Compound, Symmetry, Theory, Result
Rb3Nb6SBr17, C2/c, r2SCAN+rVV10, "band centre from the valence band top (filled shells, Br 4p) -3.97 eV"
KAcS2, R-3m, r2SCAN+rVV10, "band centre from the valence band top (filled shells, S 3p) -0.78 eV"
RbBiGe2Cl8, P-1, r2SCAN+rVV10, "band centre from the valence band top (filled shells, Ge 4s) -5.44 eV; electrons per atom (filled shells, Ge 4p) 1.6; electrons per atom (filled shells, Cl 3p) 5.4; band centre from the valence band top (filled shells, Cl 3p) -2.27 eV"
HgGa2Br8, C2/m, r2SCAN+rVV10, "band centre from the valence band top (filled shells, Br 4p) -1.47 eV"
LiAgUCl6, P-31c, r2SCAN+U, "band centre from the valence band top (filled shells, Cl 3p) -2.77 eV"
Ga2Se2S, Cc, r2SCAN, "band centre from the valence band top (filled shells, S 3p) -3.55 eV"
ZnAl2Te2Se2, P1, r2SCAN+rVV10, "band centre from the valence band top (filled shells, Te 5p) -2.05 eV; electrons per atom (filled shells, Se 4p) 4.7; band centre from the valence band top (filled shells, Se 4p) -2.73 eV"
Bi2Se2S, Immm, r2SCAN+rVV10, "band centre from the valence band top (filled shells, S 3p) -2.08 eV"